DFT results

Ta2W (space group P-3m1, #164), (10-11) surface plane, 9.2 Å thick film
functional: r2SCAN+SOC
N(E) within ~0.2 eV of EF: 0.983 states/eV per atom

Ba4Mg5Y (space group P4/mmm, #123), (110) surface plane, 11.6 Å thick film
functional: PBEsol
N(E) within ~0.2 eV of EF: 1.158 states/eV per atom

TiMoSe3Te (space group P3m1), neutral Te-on-Se antisite (site 3 of 3), 24-atom cell, from the pure elements
functional: r²SCAN
remark: doubtful: it includes the strain energy of another functional's geometry
formation energy E_f: 0.86 eV

SnSi2Ge3 (space group P63mc, #186), neutral germanium-site vacancy (V_Ge) (next to 4 Si), 36 atoms/cell
functional: BEEF-vdW
remark: doubtful
total magnetic moment per cell: 0.250 Bohr magnetons
largest local spin magnetic moment μ_spin: 0.057 Bohr magnetons